Computed values

compound; system; functional; remark; ¹³⁹La isotropic hyperfine coupling constant [MHz]; anisotropic HF constant b of ¹³⁹La (defined by A∥ = a + 2b) [MHz]
A-lanthanum(III) oxide; O interstitial, charge +1, spin 1/2, about Ci symmetry, nucleus: La with 7 O at 2.37 to 2.75 Å, 4.11 Å from the atom with the most spin, mean of 2 alike; PBEsol on HSE06 geometries; "this charge is never the stable one; the isotropic part lacks core polarization"; -0.01; 0.76